First-principles data

According to r2SCAN meta-GGA, RbNa2Li3P2 [R-3m] has a calculated smallest direct gap of 1.679 eV.